Simulation summary

Mg4IrRhSn2 in P-6m2 by HSE -> D(E) averaged from about 0.2 eV below to about 0.2 eV above E$_{F}$ 0.312 states/eV per atom
Rb$_{2}$Cu$_{2}$TeSe in No. 38 by r²SCAN (remark: without LO-TO splitting) -> maximum zone-center phonon frequency (no LO-TO splitting) 315 1/cm